FeAs4 [C2/m], (001) surface, 9.3 Å film | DFT (LDA) (remark: doubtful: it includes the strain energy of another functional's geometry) | surface energy γ 1.38 J m⁻²